HfSn2S4Se2 (Cm) by rVV10 => bulk modulus 34 GPa
Re2WO8 (P-3m1) by rVV10 => bulk modulus 40 GPa
CaLuPO (R-3m) by DFT-PBEsol => bulk modulus 61 GPa
Mg2Se3S (Pm) by PET-MAD-S 1.6 (machine-learned potential) (remark: doubtful: the cell is unstable against strain in DFT) => bulk modulus 54 GPa
Ag4I3Cl (Pm-3m) by vdW-DF3-opt2 => bulk modulus 44 GPa
YCu2Si2 (I4/mmm) by DFT-PBEsol => bulk modulus 127 GPa
Mg3BN3 (P4/mmm) by MACE-MPA-0 (machine-learned potential) => bulk modulus 92 GPa
KGeSb (P3m1) by DFT-PBEsol => bulk modulus 28 GPa